{"compound": "scandium trialuminide", "space_group": "No. 221", "system": "freestanding 0.71 nm thick membrane with (111) surface orientation, made, 3 atomic layers, with 3.5 Cl atoms/nm² adsorbed in an ordered layer on the top face", "method": "r2SCAN", "density of states at the Fermi energy per conductor atom [states/(eV atom)]": 0.479}